a 4-atom Pd cluster on W(110), lowest form found, unreacted with the surface by r²SCAN+rVV10 (remark: this method missed its lab check) -> energy gain per atom on clustering of isolated adatoms (positive if clustering is favourable) 0.11 eV, dissociation energy for loss of one atom as an isolated adatom 0.16 eV, binding energy per atom relative to free atoms (positive = bound) 5.14 eV, splitting energy into 2-atom + 2-atom adsorbed clusters 0.24 eV
cluster of 6 Ir atoms on the bare GaN(10-10) surface, lowest-lying isomer found, unreacted with the support by GGA-PBEsol (remark: the same calculation in r2SCAN+rVV10 missed its lab check; a larger cell may hold a lower, longer shape; rests on an intact structure that is metastable against reacting with the surface; a cluster reacted with the surface in this method; the flat form isn't level) -> energy gain per atom on clustering of isolated adatoms (positive if clustering is favourable) 2.11 eV, dissociation energy for loss of one atom as an isolated adatom 3.34 eV, energy per atom above the bulk-metal reference 2.06 eV, binding energy per atom relative to free atoms (positive = bound) 6.31 eV, splitting energy into 4-atom + 2-atom adsorbed clusters 3.58 eV, splitting energy into 3-atom + 3-atom adsorbed clusters 3.03 eV
a 3-atom Mo cluster on bare tetragonal W2N(001), of the β-Mo2N type, lowest form found, unreacted with the surface by r²SCAN+rVV10 (remark: this method missed its lab check; rests on an intact structure that is metastable against reacting with the surface; the slab's magnetism may be an artefact; the surface is metastable, as it has a lower form) -> energy gain per atom on clustering of isolated adatoms (positive if clustering is favourable) 0.54 eV, dissociation energy for loss of one atom as an isolated adatom 1.16 eV, energy per atom above the bulk-metal reference 1.28 eV, binding energy per atom relative to free atoms (positive = bound) 4.71 eV
a 3-atom Pt cluster on 4H-SiC(0001), with one H on each top Si atom, lowest form found, including any reaction with the surface by rev-vdW-DF2 (remark: the same calculation in r2SCAN+rVV10 missed its lab check; it reacts with the surface, and a lower structure may well be missing) -> energy gain per atom on clustering of isolated adatoms (positive if clustering is favourable) 0.77 eV, energy per atom above the bulk-metal reference 0.93 eV
supported W_3 cluster on a single layer of MoSe2, lowest-lying isomer found, unreacted with the support by r²SCAN+rVV10 (remark: this method missed its lab check; rests on an intact structure that is metastable against reacting with the surface; the flat form isn't level) -> energy gain per atom on clustering of isolated adatoms (positive if clustering is favourable) 2.11 eV, dissociation energy for loss of one atom as an isolated adatom 3.80 eV, energy per atom above the bulk-metal reference 4.66 eV, binding energy per atom relative to free atoms (positive = bound) 3.69 eV
a 2-atom Ir cluster on Ge(100)-(2×1), with one H on each dimer atom, lowest form found, including any reaction with the surface by r²SCAN+rVV10 (remark: this method missed its lab check; may include a change of the surface itself; it reacts with the surface, and a lower structure may well be missing) -> energy gain per atom on clustering of isolated adatoms (positive if clustering is favourable) 0.93 eV, energy per atom above the bulk-metal reference 1.50 eV, binding energy per atom relative to free atoms (positive = bound) 6.08 eV
3-atom Cu cluster on TiN(111) capped by 1 ML O occupying the N sites of the following layer, lowest-lying isomer found, unreacted with the support by RPBE (remark: the same calculation in r2SCAN+rVV10 missed its lab check; an idealized termination) -> energy gain per atom on clustering of isolated adatoms (positive if clustering is favourable) 0.74 eV, dissociation energy for loss of one atom as an isolated adatom 1.68 eV, energy per atom above the bulk-metal reference 1.22 eV, binding energy per atom relative to free atoms (positive = bound) 1.82 eV
cluster of 2 Sb atoms on the bare AlN(10-10) surface, lowest-lying isomer found, unreacted with the support by HSE06+D3(BJ)//r²SCAN+rVV10 (remark: the same calculation in r2SCAN+rVV10 missed its lab check) -> energy gain per atom on clustering of isolated adatoms (positive if clustering is favourable) 0.77 eV, dissociation energy for loss of one atom as an isolated adatom 1.54 eV, binding energy per atom relative to free atoms (positive = bound) 3.31 eV
a 6-atom W cluster on β-Si3N4(10-10) with 4.5 NH2 and 4.5 NH per nm², lowest form found, unreacted with the surface by GGA-PBEsol (remark: the same calculation in r2SCAN+rVV10 missed its lab check; may include a change of the surface itself; rests on an intact structure that is metastable against reacting with the surface) -> energy gain per atom on clustering of isolated adatoms (positive if clustering is favourable) 4.93 eV, dissociation energy for loss of one atom as an isolated adatom 6.25 eV
a 4-atom Cu cluster on bare TiC(100), lowest form found, unreacted with the surface by r²SCAN+rVV10 (remark: this method missed its lab check) -> energy gain per atom on clustering of isolated adatoms (positive if clustering is favourable) 0.74 eV, dissociation energy for loss of one atom as an isolated adatom 1.16 eV, energy per atom above the bulk-metal reference 0.78 eV, binding energy per atom relative to free atoms (positive = bound) 3.36 eV, splitting energy into 2-atom + 2-atom adsorbed clusters 1.43 eV
Bi2/Cu(100), lowest-lying isomer found, unreacted with the support by RPBE (remark: the same calculation in r2SCAN+rVV10 missed its lab check) -> energy gain per atom on clustering of isolated adatoms (positive if clustering is favourable) 0.10 eV, dissociation energy for loss of one atom as an isolated adatom 0.21 eV, binding energy per atom relative to free atoms (positive = bound) 2.78 eV
supported In_5 cluster on a single layer of WSe2, lowest-lying isomer found, unreacted with the support by r²SCAN+rVV10 (remark: this method missed its lab check; a larger cell may hold a lower, longer shape) -> energy gain per atom on clustering of isolated adatoms (positive if clustering is favourable) 0.79 eV, dissociation energy for loss of one atom as an isolated adatom 0.84 eV, binding energy per atom relative to free atoms (positive = bound) 1.70 eV, splitting energy into 3-atom + 2-atom adsorbed clusters 1.81 eV
5-atom Co cluster on single-layer hexagonal BN, lowest-lying isomer found, unreacted with the support by GGA-PBEsol (remark: the same calculation in r2SCAN+rVV10 missed its lab check; a cluster changed between flat and heaped in this method; the flat form may be barely stable, or a saddle; the flat form isn't level) -> energy gain per atom on clustering of isolated adatoms (positive if clustering is favourable) 2.28 eV, dissociation energy for loss of one atom as an isolated adatom 3.01 eV, energy per atom above the bulk-metal reference 2.64 eV, binding energy per atom relative to free atoms (positive = bound) 3.18 eV, splitting energy into 3-atom + 2-atom adsorbed clusters 3.98 eV
2-atom gold cluster supported on hydroxylated α-Al2O3(0001) bearing 15.3 bridging OH per square nanometre, lowest-lying isomer found, unreacted with the support by GGA-PBEsol (remark: the same calculation in r2SCAN+rVV10 missed its lab check) -> energy gain per atom on clustering of isolated adatoms (positive if clustering is favourable) 1.22 eV, dissociation energy for loss of one atom as an isolated adatom 2.43 eV, energy per atom above the bulk-metal reference 1.67 eV, binding energy per atom relative to free atoms (positive = bound) 2.07 eV
Cu_5 cluster on H-terminated Si0.5Ge0.5(100)-(2×1) (one H per dimer atom), lowest-lying isomer found, unreacted with the support by rev-vdW-DF2 (remark: the same calculation in r2SCAN+rVV10 missed its lab check; an atom lies within the surface; includes the cost of raising sunken adatoms to the surface; rests on an intact structure that is metastable against reacting with the surface) -> energy gain per atom on clustering of isolated adatoms (positive if clustering is favourable) 0.67 eV, dissociation energy for loss of one atom as an isolated adatom 0.91 eV
W3 cluster adsorbed on the bare (100) surface of distorted cubic TaN, lowest-lying isomer found, unreacted with the support by r²SCAN+rVV10 (remark: this method missed its lab check; rests on an intact structure that is metastable against reacting with the surface; the program warned about an electronic state; the slab's magnetism may be an artefact; a soft, vacancy-free slab, unlike the real crystal) -> energy gain per atom on clustering of isolated adatoms (positive if clustering is favourable) 1.34 eV, dissociation energy for loss of one atom as an isolated adatom 2.07 eV, energy per atom above the bulk-metal reference 2.81 eV, binding energy per atom relative to free atoms (positive = bound) 5.55 eV